{"formula": "MnFe₃P₂", "sg": "No. 26", "xc": "r²SCAN with spin–orbit coupling", "μ_orb of Mn (spins ∥ a) [Bohr magnetons]": 0.021, "orbital magnetic moment of manganese with spins along c [Bohr magnetons]": 0.019}
{"formula": "SrMnAl₄", "sg": "No. 51", "xc": "r²SCAN with spin–orbit coupling", "orbital magnetic moment of manganese with spins along c [Bohr magnetons]": 0.020, "orbital magnetic moment of manganese with spins along the b axis [Bohr magnetons]": 0.020}
{"formula": "LaNiRhSi₂", "sg": "No. 119", "xc": "r²SCAN with spin–orbit coupling", "μ_orb of Rh (spins ∥ a) [Bohr magnetons]": 0.010, "μ_orb of Si (spins ∥ a) [Bohr magnetons]": 0.002}
{"formula": "Hf₅MnRu₄", "sg": "No. 123", "xc": "r²SCAN with spin–orbit coupling", "orbital magnetic moment of manganese with spins along c [Bohr magnetons]": 0.015}
{"formula": "MnPtCu₂", "sg": "No. 119", "xc": "r²SCAN with spin–orbit coupling", "orbital magnetic moment of manganese with spins along c [Bohr magnetons]": 0.024, "μ_orb of Mn (spins ∥ a) [Bohr magnetons]": 0.029}
{"formula": "V3Cr2Al2", "sg": "R-3m", "xc": "r²SCAN with spin–orbit coupling", "orbital magnetic moment of chromium with spins along c [Bohr magnetons]": -0.009, "μ_orb of Cr (spins ∥ a) [Bohr magnetons]": -0.007}
{"formula": "Cs₃MnO₃", "sg": "No. 2", "xc": "r²SCAN with spin–orbit coupling", "m_orb(Mn) for M ∥ [1 0.19 −0.23] [Bohr magnetons]": -0.002}
{"formula": "CoZn₂Ga", "sg": "No. 59", "xc": "r²SCAN with spin–orbit coupling", "m_orb(Co) for M ∥ [−0.46 0 1] [Bohr magnetons]": 0.058, "orbital magnetic moment of cobalt with spins along the b axis [Bohr magnetons]": 0.048}
{"formula": "Mn3Rh4Sb", "sg": "I4/mmm", "xc": "r²SCAN with spin–orbit coupling", "orbital magnetic moment of rhodium with spins along c [Bohr magnetons]": 0.017, "μ_orb of Rh (spins ∥ a) [Bohr magnetons]": 0.015}
{"formula": "Y₃Co₈Al", "sg": "No. 160", "xc": "r²SCAN with spin–orbit coupling", "orbital magnetic moment of aluminum with spins along c [Bohr magnetons]": -0.005, "μ_orb of Al (spins ∥ a) [Bohr magnetons]": -0.005}
{"formula": "CoRh₄CuGa₂", "sg": "No. 123", "xc": "r²SCAN with spin–orbit coupling", "orbital magnetic moment of rhodium with spins along c [Bohr magnetons]": 0.021, "orbital magnetic moment of cobalt with spins along [110] [Bohr magnetons]": 0.089, "orbital magnetic moment of rhodium with spins along [110] [Bohr magnetons]": 0.020, "orbital magnetic moment of copper with spins along [110] [Bohr magnetons]": 0.001}
{"formula": "Cr₄MnAl", "sg": "No. 123", "xc": "r²SCAN with spin–orbit coupling", "orbital magnetic moment of manganese with spins along c [Bohr magnetons]": 0.006, "μ_orb of Mn (spins ∥ a) [Bohr magnetons]": 0.006}
{"formula": "Ta₂V₃Fe", "sg": "No. 166", "xc": "r²SCAN with spin–orbit coupling", "orbital magnetic moment of tantalum with spins along c [Bohr magnetons]": -0.005, "μ_orb of Fe (spins ∥ a) [Bohr magnetons]": 0.021}
{"formula": "Ti₂Co₂Ir₂ZnIn", "sg": "No. 115", "xc": "r²SCAN with spin–orbit coupling", "orbital magnetic moment of cobalt with spins along c [Bohr magnetons]": 0.039, "orbital magnetic moment of iridium with spins along c [Bohr magnetons]": 0.024, "μ_orb of Co (spins ∥ a) [Bohr magnetons]": 0.044, "μ_orb of Ir (spins ∥ a) [Bohr magnetons]": 0.018}
{"formula": "HfZrCo2Zn", "sg": "Imm2", "xc": "r²SCAN with spin–orbit coupling", "orbital magnetic moment of hafnium with spins along c [Bohr magnetons]": -0.007, "orbital magnetic moment of zirconium with spins along c [Bohr magnetons]": -0.007}
{"formula": "TiNiSi-type MnNiSi", "xc": "r²SCAN with spin–orbit coupling", "orbital magnetic moment of manganese with spins along the b axis [Bohr magnetons]": 0.015, "μ_orb of Mn (spins ∥ a) [Bohr magnetons]": 0.015}